At the DFT-r2SCAN level, Os2Eu2Si2B (space group C2/m) shows an absolute value of the nuclear quadrupole coupling constant of osmium of 168 MHz and a position of the highest-frequency peak in the osmium NQR spectrum of 87.2 MHz.

According to r2SCAN+rVV10, AuHgI3 (space group P-1) has an absolute value of the nuclear quadrupole coupling constant of gold of 479 MHz and a position of the highest-frequency peak in the gold NQR spectrum of 240 MHz.

According to DFT-r2SCAN, Au6Pd12Zr (space group R-3) has an absolute value of the nuclear quadrupole coupling constant of gold of 20.3 MHz and a position of the highest-frequency peak in the gold NQR spectrum of 11.6 MHz.

At the r2SCAN+rVV10 level, PaAuCsTe3 (space group Cmcm) shows an absolute value of the nuclear quadrupole coupling constant of gold of 59.9 MHz and a position of the highest-frequency peak in the gold NQR spectrum of 30.1 MHz.

At the DFT-r2SCAN level, Ga2ZnIr4Ni (space group P4/mmm) shows an absolute value of the nuclear quadrupole coupling constant of iridium of 37.3 MHz and a position of the highest-frequency peak in the iridium NQR spectrum of 18.8 MHz.

At the DFT-r2SCAN level, Pd2IrCoLa8 (space group P2/m) shows an absolute value of the nuclear quadrupole coupling constant of iridium of 442 MHz and a position of the highest-frequency peak in the iridium NQR spectrum of 249 MHz.

At the DFT-r2SCAN level, Al4AuSrGe2 (space group R-3m) shows an absolute value of the nuclear quadrupole coupling constant of gold of 105 MHz and a position of the highest-frequency peak in the gold NQR spectrum of 52.3 MHz.

According to r2SCAN+rVV10, ScHgCsTe3 (space group Cmcm) has an absolute value of the nuclear quadrupole coupling constant of mercury of 112 MHz and a position of the highest-frequency peak in the mercury NQR spectrum of 61.5 MHz.

At the r2SCAN+rVV10 level, BaAuI6 (space group P-1) shows an absolute value of the nuclear quadrupole coupling constant of gold of 135 MHz and a position of the highest-frequency peak in the gold NQR spectrum of 69.9 MHz.

At the DFT-r2SCAN level, AuPd6Co (space group P4/mmm) shows an absolute value of the nuclear quadrupole coupling constant of gold of 16.7 MHz and a position of the highest-frequency peak in the gold NQR spectrum of 8.33 MHz.

At the DFT-r2SCAN level, Sn4Zn3AuBa2 (space group P-4m2) shows an absolute value of the nuclear quadrupole coupling constant of gold of 101 MHz and a position of the highest-frequency peak in the gold NQR spectrum of 50.7 MHz.

At the DFT-r2SCAN level, LaAuGe3 (space group Cmcm) shows an absolute value of the nuclear quadrupole coupling constant of gold of 93.7 MHz and a position of the highest-frequency peak in the gold NQR spectrum of 46.8 MHz.

According to r2SCAN+rVV10, IrBaSb2 (space group R-3m) has an absolute value of the nuclear quadrupole coupling constant of iridium of 132 MHz and a position of the highest-frequency peak in the iridium NQR spectrum of 65.8 MHz.

According to DFT-r2SCAN, Ta2AuAl (space group Pmmm) has an absolute value of the nuclear quadrupole coupling constant of gold of 265 MHz and a position of the highest-frequency peak in the gold NQR spectrum of 140 MHz.

According to DFT-r2SCAN, CuIrSrSi2 (space group I-4m2) has an absolute value of the nuclear quadrupole coupling constant of iridium of 270 MHz and a position of the highest-frequency peak in the iridium NQR spectrum of 135 MHz.

At the DFT-r2SCAN level, Y4NiBi (space group P21/m) shows an absolute value of the nuclear quadrupole coupling constant of bismuth of 221 MHz and a position of the highest-frequency peak in the bismuth NQR spectrum of 36.6 MHz.

At the DFT-r2SCAN level, CaAu2AlSi (space group I-4m2) shows an absolute value of the nuclear quadrupole coupling constant of gold of 142 MHz and a position of the highest-frequency peak in the gold NQR spectrum of 71.2 MHz.

According to DFT-r2SCAN, IrSr4Ba (space group C2/m) has an absolute value of the nuclear quadrupole coupling constant of iridium of 222 MHz and a position of the highest-frequency peak in the iridium NQR spectrum of 112 MHz.

According to DFT-r2SCAN, IrLaP2 (space group R-3m) has an absolute value of the nuclear quadrupole coupling constant of iridium of 145 MHz and a position of the highest-frequency peak in the iridium NQR spectrum of 72.6 MHz.

According to DFT-r2SCAN, Hf2Co2Ir2GaAl (space group P-4m2) has an absolute value of the nuclear quadrupole coupling constant of iridium of 29.6 MHz and a position of the highest-frequency peak in the iridium NQR spectrum of 14.8 MHz.

At the r2SCAN+rVV10 level, Hg2RbBSe4 (space group I222) shows an absolute value of the nuclear quadrupole coupling constant of mercury of 533 MHz, a position of the highest-frequency peak in the mercury NQR spectrum of 267 MHz and a η of the EFG at B of 0.28.

At the DFT-r2SCAN level, Au2Pd3Zr2 (space group C2/m) shows an absolute value of the nuclear quadrupole coupling constant of gold of 74.3 MHz and a position of the highest-frequency peak in the gold NQR spectrum of 42.2 MHz.

At the r2SCAN+rVV10 level, AuK3Se2 (space group R-3c) shows an absolute value of the nuclear quadrupole coupling constant of gold of 719 MHz and a position of the highest-frequency peak in the gold NQR spectrum of 360 MHz.

At the DFT-r2SCAN level, IrLaC2 (space group Amm2) shows an absolute value of the nuclear quadrupole coupling constant of iridium of 1326 MHz and a position of the highest-frequency peak in the iridium NQR spectrum of 664 MHz.

At the DFT-r2SCAN level, IrNi (space group Pnma) shows an absolute value of the nuclear quadrupole coupling constant of iridium of 53.0 MHz and a position of the highest-frequency peak in the iridium NQR spectrum of 28.1 MHz.

According to DFT-r2SCAN, Pd2HgKF8 (space group P-1) has an absolute value of the nuclear quadrupole coupling constant of mercury of 162 MHz and a position of the highest-frequency peak in the mercury NQR spectrum of 85.5 MHz.

At the DFT-r2SCAN level, Ir3Hf2Mg2 (space group R-3m) shows an absolute value of the nuclear quadrupole coupling constant of hafnium of 1726 MHz and a position of the highest-frequency peak in the hafnium NQR spectrum of 370 MHz.

At the DFT-r2SCAN level, IrZrSc3 (space group C2/m) shows an absolute value of the nuclear quadrupole coupling constant of iridium of 181 MHz and a position of the highest-frequency peak in the iridium NQR spectrum of 103 MHz.

According to DFT-r2SCAN, AlIr5Y2B2 (space group P4/mbm) has an absolute value of the nuclear quadrupole coupling constant of boron of 0.173 MHz and a position of the highest-frequency peak in the boron NQR spectrum of 0.097 MHz.

At the DFT-r2SCAN level, CuHg2F8 (space group C2/m) shows an absolute value of the nuclear quadrupole coupling constant of mercury of 74.0 MHz and a position of the highest-frequency peak in the mercury NQR spectrum of 40.7 MHz.

At the DFT-r2SCAN level, OsZrSi (space group Pnma) shows an absolute value of the nuclear quadrupole coupling constant of osmium of 241 MHz and a position of the highest-frequency peak in the osmium NQR spectrum of 134 MHz.

According to DFT-r2SCAN, PdIrV2 (space group Pmmn) has an absolute value of the nuclear quadrupole coupling constant of iridium of 61.6 MHz and a position of the highest-frequency peak in the iridium NQR spectrum of 33.0 MHz.